Calculated properties

Crystal & Space group & Method & Volume of the structure optimised with an ML potential alone [Å3/atom] & ΔE$_f$ (MLIP-only relaxation) [eV atom⁻¹] & ML-potential energy above competing phases at the potential's own optimised structure [meV atom⁻¹] \\
\hline
Mg$_3$BeAl$_3$Si$_2$ & #189 & a learned potential, which relaxed it where DFT didn't & 16.61 & -0.043 & 59 \\
Ba$_2$Ag$_2$O & #164 & a learned potential, which relaxed it where DFT didn't & 27.03 & -0.991 & 301 \\
LiMg$_4$Ni$_2$Ge & #140 & a learned potential, which relaxed it where DFT didn't & 17.13 & -0.123 & 145 \\
K4MgGa5 & Imm2 & a learned potential, which relaxed it where DFT didn't & 29.21 & -0.100 & 43 \\